tetragonal AlPt2MgCd (I-4m2)
functional: SevenNet-0 (machine-learned potential)
mean atomic volume: 19.2 A^3/atom

trigonal AlGa4ScN6 (P3m1)
functional: r2SCAN+rVV10+SOC
mean atomic volume: 11.6 A^3/atom

tetragonal Co2WMo5 (P-4m2)
functional: DFT-PBEsol
mean atomic volume: 14.2 A^3/atom

triclinic In2Zn2MgSe6 (P1)
functional: PET-OMat-S+D3(BJ) (machine-learned potential)
mean atomic volume: 25.9 A^3/atom

monoclinic Ga2AlCd3Sb3Te3 (Cm)
functional: DFT-r2SCAN
mean atomic volume: 31.9 A^3/atom

monoclinic TaHfTiGe6 (P2)
functional: MACE-MPA-0 (machine-learned potential)
mean atomic volume: 16.6 A^3/atom

tetragonal SnCd4S5 (I4/mmm), external pressure of 2 GPa
functional: DFT-r2SCAN
mean atomic volume: 20.6 A^3/atom

Al4PAs2Sb (R3m), +2% uniaxial strain along [0001]
functional: GFN1-xTB (tight binding)
mean atomic volume: 22.6 A^3/atom

monoclinic WPd3S3Se2 (Cm)
functional: r2SCAN+D3(BJ)+SOC
mean atomic volume: 18.7 A^3/atom

orthorhombic ScLa2Ge2 (Immm)
functional: PET-OMAD-S (machine-learned potential)
mean atomic volume: 25.6 A^3/atom

tetragonal MoNb4 (I4/m), -1% biaxial strain parallel to (001)
functional: DFT-HSE06
mean atomic volume: 17.2 A^3/atom

trigonal SbGa3N2As2 (P3m1)
functional: DFT-HSE06
mean atomic volume: 17.0 A^3/atom

TiGaSi (Cmcm), at 3 GPa
functional: DFT (LDA)
mean atomic volume: 14.0 A^3/atom

tetragonal Pb2Ru (I4/mcm), external pressure of 6 GPa
functional: DFT-HSE06
mean atomic volume: 20.3 A^3/atom

trigonal B4N3As (P3m1)
functional: GFN1-xTB (tight binding)
mean atomic volume: 7.7 A^3/atom

trigonal Nb6CN2 (P-31m)
functional: MS-PBEl
mean atomic volume: 13.6 A^3/atom